Simulation summary

Calculations on the vacancy paired with an interstitial F atom in c-Si (in its lowest form at each charge) with hybrid DFT (HSE06) (remark: the spin is unsure) yield a (0/1−) level relative to the valence band maximum of 0.95 eV, a pressure coefficient of ε(0/-1) − E_V of 26 meV/GPa and a rate of change with pressure of E_C − E_T for the (0/-1) level of -44 meV/GPa.